Calculated properties

Ba5N5Nb [#57] | DFT-r2SCAN | Ba 5p electron count per atom (filled states): 5.9 | occupied Ba 5p band centre relative to the VBM: -12.60 eV | Nb 4d electron count per atom (filled states): 3.4 | occupied Nb 4d band centre relative to the VBM: -2.59 eV | N 2p electron count per atom (filled states): 4.5 | occupied N 2p band centre relative to the VBM: -1.44 eV
AlSb2Zr6 [#189] | DFT-r2SCAN | Zr 4d electron count per atom (filled states): 3.1 | centre of gravity of the occupied Zr 4d states with respect to the Fermi energy: -1.56 eV | Al 3p electron count per atom (filled states): 2.4 | centre of gravity of the occupied Al 3p states with respect to the Fermi energy: -1.88 eV | Sb 5s electron count per atom (filled states): 1.5 | centre of gravity of the occupied Sb 5s states with respect to the Fermi energy: -10.20 eV
C16H16O2S [#2] | r²SCAN+rVV10 | C 2p electron count per atom (filled states): 2.8 | occupied C 2p band centre relative to the VBM: -4.78 eV | H 1s electron count per atom (filled states): 0.6 | occupied H 1s band centre relative to the VBM: -5.31 eV | O 2p electron count per atom (filled states): 4.6 | occupied O 2p band centre relative to the VBM: -4.69 eV
B3LaMgO7 [#67] | DFT-r2SCAN | O 2p electron count per atom (filled states): 4.9 | occupied O 2p band centre relative to the VBM: -2.80 eV
CsF6InTl2 [#166] | DFT-r2SCAN | In 5s electron count per atom (filled states): 0.4 | occupied In 5s band centre relative to the VBM: -4.45 eV | In 5p electron count per atom (filled states): 0.6 | occupied In 5p band centre relative to the VBM: -3.16 eV | F 2p electron count per atom (filled states): 5.7 | occupied F 2p band centre relative to the VBM: -2.01 eV
Hf2Te3 [#148] | r²SCAN+rVV10 | Hf 5d electron count per atom (filled states): 3.1 | centre of gravity of the occupied Hf 5d states with respect to the Fermi energy: -3.21 eV | Te 5s electron count per atom (filled states): 1.7 | centre of gravity of the occupied Te 5s states with respect to the Fermi energy: -12.25 eV | Te 5p electron count per atom (filled states): 4.4 | centre of gravity of the occupied Te 5p states with respect to the Fermi energy: -3.91 eV
Sc5Co4Au [P4/mmm] | DFT-r2SCAN | Sc 3d electron count per atom (filled states): 2.0 | centre of gravity of the occupied Sc 3d states with respect to the Fermi energy: -1.71 eV | Co 3d electron count per atom (filled states): 7.9 | centre of gravity of the occupied Co 3d states with respect to the Fermi energy: -1.70 eV | Au 5d electron count per atom (filled states): 9.6 | centre of gravity of the occupied Au 5d states with respect to the Fermi energy: -5.21 eV
Hf2IrRh [#63] | DFT-r2SCAN | Hf 5d electron count per atom (filled states): 2.9 | centre of gravity of the occupied Hf 5d states with respect to the Fermi energy: -3.11 eV | Rh 4d electron count per atom (filled states): 8.3 | centre of gravity of the occupied Rh 4d states with respect to the Fermi energy: -3.11 eV | Ir 5d electron count per atom (filled states): 8.0 | centre of gravity of the occupied Ir 5d states with respect to the Fermi energy: -3.36 eV